We ran r2SCAN on a free-standing [110] NW (diameter 0.42 nm) of cubic molybdenum in Im$\bar{3}$m (4 atoms per period) (remark: this method missed its lab check on elements' work functions) and found that its work function Φ is 3.60 eV.
We ran PBEsol on F at the Σ17 (410)[001] symmetric tilt grain boundary in fcc Cu (1.26 solute atoms per nm²) (remark: the same calculation in r2SCAN missed its lab check) and found that its lowest segregation energy E$_{seg}$,min with respect to the most stable solute site in bulk Cu (negative if bound) is -1.08 eV.
We ran PBEsol on HSE06 geometries on an iridium atom occupying a silicon lattice site in low quartz (silica) (charge -1, spin 1, about C2 symmetry, nucleus: Si with 4 O at 1.60 to 1.63 Å, 3.03 Å from the atom with the most spin, mean of 2 alike) and found that its spin-up minus spin-down electron count in the atom's Voronoi cell is 0.005 electrons.
We ran r2SCAN+rVV10 on a lone Ta adatom at a step of Ni(100) whose edge runs along a close-packed row (remark: the adatom is metastable, as it's lower once it enters or rearranges the surface) and found that its E(step foot) − E(terrace) is -0.564 eV.
When the carbon–yttrium complex (C$_\text{O}$–Y$_\text{Al}$) in α-alumina (charge +3, spin 1/2, about C1 symmetry, nucleus: C with 2 O at 1.40 to 1.41 Å, 2 Al at 2.19 to 2.27 Å and 1 Y at 2.31 Å, part of the defect and with the most spin) is calculated with DD-PBE0 on HSE06 geometries, the isotropic HFCC for ¹³C is 125 MHz, the b(¹³C) (where A∥ = a + 2b) is 72.4 MHz and the spin-up minus spin-down electron count in the atom's Voronoi cell is 0.628 electrons.
We ran HSE06 on r2SCAN geometries on a Ga atom (neighbours O at 1.79, 1.83, 1.89 and 1.89 Å; nearest metal Ga at 3.00 Å; 4.53 Å from the defect) at an O vacancy with one H 2.2 Å away (charge 0; as H on metal; the missing O was bonded to 2 Ga and 1 Zn; the metals nearest to the vacant site are Ga at 1.8 Å, Ga at 2.0 Å, Zn at 2.4 Å, Ga at 3.1 Å and Ga at 3.1 Å) in amorphous Ga-Zn oxide (Ga:Zn = 5:1) (remark: not checked against measurements; a learned potential made the glass; this method's Ga and In couplings were 30 to 70% too small in two measured radicals; the isotropic part lacks core polarization; this form is never the stable one in HSE06) and found that its isotropic hyperfine parameter for ⁶⁹Ga is 52.6 MHz, its gallium-69 principal hyperfine value of least magnitude is 48.9 MHz, its gallium-69 principal hyperfine parameter A of intermediate magnitude is 49.5 MHz and its ⁶⁹Ga hyperfine tensor eigenvalue of greatest magnitude is 59.3 MHz.
When an O atom (bonded to 4 In; 2.46 Å from the defect) at an O vacancy with one H 3.8 Å away (charge -1; as H on metal; the missing O was bonded to 3 In and 1 Zn; the metals nearest to the vacant site are Zn at 1.8 Å, In at 1.8 Å, In at 2.2 Å, Zn at 2.9 Å and In at 3.2 Å) in amorphous In-Zn oxide (In:Zn = 2:1) is calculated with r2SCAN (remark: such values missed their lab check; a learned potential made the glass; it may ionize in a larger cell; metals trap two of the electrons, and in HSE06 such forms are almost never as stable as charge +1), the ¹⁷O quadrupolar coupling constant C_Q is 2.78 MHz and the EFG asymmetry parameter η is 0.48.
We ran r2SCAN ΔSCF on HSE06 geometries on an In atom (bonded to 5 O at 2.00 to 2.47 Å and 1 S at 2.60 Å; bonded to the added S; 0.3 Å into the amorphous SiO2 from the interface) at an O vacancy with added S (charge 0; 0.7 Å into the amorphous InGaZnO4 from the interface) in a stack of amorphous SiO$_2$ film on amorphous InGaZnO$_4$ (remark: atoms' shifts narrowly missed their lab check; one small model of the interface; includes this model's interface dipole) and found that its ΔE$_B$(In 3d) referenced to the average line position inside the a-InGaZnO$_4$ layer without the defect is 0.02 eV.
We ran HSE06 on a bismuth atom occupying a beryllium lattice site in wurtzite beryllium oxide and found that its shortest Bi–O bond length, q = -3 is 2.14 Å, its displacement of Bi from the lattice site in charge state -3 is 0.31 Å, its shortest Bi–O bond length, q = -5 is 2.51 Å and its displacement of Bi from the lattice site in charge state -5 is 0.05 Å.
When H loss from SiH$_3$CH$_3$* to give SiH$_2$CH$_3$* and H* on the Si-terminated (111) facet of NiSi$_2$ already carrying 15.6 Si adatoms per nm² (slab cell with a surface area of 1.15 nm²) is calculated with harmonic transition-state theory on r2SCAN+rVV10//rev-vdW-DF2 (remark: the same calculation in rev-vdW-DF2 missed its lab check on clean surfaces' barriers), the log10(k$_1$/s⁻¹), forward step, T = 200 °C is 3.2, the log10(k$_1$/s⁻¹), forward step, T = 300 °C is 4.7, the log10(k$_1$/s⁻¹), forward step, T = 400 °C is 5.7 and the reactive sticking coefficient at 300 °C (log10) is -8.0.
We ran optB86b-vdW on r2SCAN geometries on vacancy-assisted iridium migration in cubic titanium carbide in Fm$\bar{3}$m (replacing titanium, with a titanium-site vacancy as its partner) (remark: not checked against measurements; activation energies built on it missed their lab check) and found that its activation energy for migration in three dimensions is 6.57 eV and its maximum saddle-point energy of the dopant-moving jumps, with the lowest dopant–vacancy pair as zero is 6.57 eV.
When a Hf atom (bonded to 5 O at 2.03 to 2.46 Å and 1 N at 2.08 Å; bonded to the added N; 0.3 Å into the amorphous HfO2 from the interface) at an O vacancy with added N (charge -1; 0.9 Å into the amorphous InGaZn4O7 from the interface) in a stack of amorphous HfO$_2$ film on amorphous InGaZn$_4$O$_7$ is calculated with HSE06 ΔSCF (remark: atoms' shifts narrowly missed their lab check; one small model of the interface; the frozen core made Hf's shifts 21% too large in test molecules), the Hf 4f BE shift vs. the same atom without the defect is -0.49 eV.
When an O atom (bonded to 3 Zr at 2.07 to 2.15 Å; 2.5 Å from the defect's centre; 0.6 Å into the amorphous ZrO2 from the interface) at an O vacancy (charge -2; 1.9 Å into the amorphous ZrO2 from the interface) in a stack of amorphous ZrO2 on amorphous Al2O3 is calculated with HSE06 (remark: one small model of the interface; the atoms were relaxed in a higher electronic state), the IAO atomic charge of oxygen in the electronic ground state is -0.75 e.
When an O atom (bonded to 4 Zn at 1.92 to 2.03 Å) in amorphous Ga-Zn mixed oxide with a molar Ga-to-Zn ratio of 1:5 (quenched structure 3, no defects) is calculated with r2SCAN (remark: such values missed their lab check; a learned potential made the glass), the ¹⁷O quadrupolar coupling constant C_Q is 1.66 MHz and the EFG asymmetry parameter η is 0.65.
We ran r2SCAN on an In atom (bonded to 6 O; 3.92 Å from the defect) at an O vacancy (charge 0; the missing O was bonded to 2 In, 1 Ga and 1 Zn; nearest metals Zn at 1.7 Å, Ga at 2.0 Å, In at 2.4 Å, In at 2.6 Å and Ga at 3.2 Å) in non-crystalline In–Ga–Zn oxide with [In]:[Ga]:[Zn] = 4:1:1 (remark: such values missed their lab check, which had only other elements; a learned potential made the glass) and found that its quadrupole coupling constant C_Q of ¹¹⁵In is 138 MHz and its EFG asymmetry parameter η is 0.57.
When one triplet O2 molecule in amorphous TiSi2O6 (at one cell's bottleneck, in a ring of 3 Ti, 4 Si and 7 O atoms, centred 1.98 Å from the nearest atom of the undisturbed glass, closest contact O to O 2.39 Å) is calculated with transition-state theory on r2SCAN+rVV10 (remark: not checked against measurements; a learned potential made the glass; the search can miss sites where the gas takes an electron or reacts; uncertain by an order of magnitude or more; a real film may be far more permeable), the log10 of that cell's dilute-gas permeability in mol/(m s Pa) at 25 °C is -24.8, the log10 of that cell's dilute-gas permeability in mol/(m s Pa) at 200 °C is -21.2, the log10 of that cell's dilute-gas permeability in mol/(m s Pa) at 400 °C is -19.3 and the log10 of that cell's dilute-gas permeability in mol/(m s Pa) at 900 °C is -17.3.